Computed values

Q: What does r²SCAN+rVV10 with HSE06 band edges give for cubic NdS(100) deposited on cubic Th$_3$P$_4$(100) (remark: this method failed a lab check: a barrier's change between two metals on one substrate; 4f levels left out)?
A: The n-type SBH is -0.27 eV and the p-type SBH is 0.81 eV.

Q: What does r²SCAN+rVV10 give for the interface between Ir(001) and VN(001) (rock salt structure)?
A: The interface separation energy is 3.23 J/m2, the work of adhesion W$_{ad}$ (at most 2γ_metal) is 3.23 J/m2, the equilibrium contact angle is 95 ° and the equilibrium interface separation d$_{eq}$ is 1.88 Å.